Task: estimate the LDA result for As1 Ba1 Ru1 (P4/nmm, tetragonal).
Answer: volume 26.7 Å3/atom

Task: estimate the r2SCAN result for In2 N3 Sc1 (P-3m1, trigonal) (-0.5% isotropic strain within the (0001) plane).
Answer: lowest q = 0 optical phonon frequency ν_opt (minus sign if imaginary) 110.9 cm^-1, average lattice thermal conductivity at 300 K 13.06 W/m-K, phonon thermal conductivity κ_ph in the plane normal to c at 300 K 13.69 W/m-K, lattice thermal conductivity parallel to c (300 K) 11.80 W/m-K and average κ_L at 300 K (isotopically pure) 13.07 W/m-K